DFT results

Task: estimate the r²SCAN on HSE06 geometries result for a Li_i center in baddeleyite-type hafnium oxide (charge 0, spin 1/2, about C1 symmetry, nucleus: Li with 5 O at 1.82 to 2.11 Å and 2 Hf at 2.43 to 2.60 Å, part of the defect, 2.43 Å from the atom with the most spin) (remark: this charge is never the stable one).
Answer: ⁷Li isotropic hyperfine coupling constant -0.41 MHz, ⁷Li dipolar hyperfine coupling T (A∥ = a_iso + 2T) 0.72 MHz, ⁷Li quadrupolar coupling constant CQ -0.28 MHz and integrated spin magnetization in the atom's Voronoi volume 0.007 electrons

Task: estimate the r²SCAN on HSE06 geometries result for a Li_Zn center in IGZO (P2/m) (Ga and Zn ordered in rows, charge +1, spin 1, about C1 symmetry, nucleus: Li with 5 O at 1.90 to 2.30 Å, part of the defect, 1.97 Å from the atom with the most spin).
Answer: ⁷Li isotropic hyperfine coupling constant -2.67 MHz, ⁷Li dipolar hyperfine coupling T (A∥ = a_iso + 2T) 1.12 MHz, ⁷Li quadrupolar coupling constant CQ -0.10 MHz and integrated spin magnetization in the atom's Voronoi volume -0.010 electrons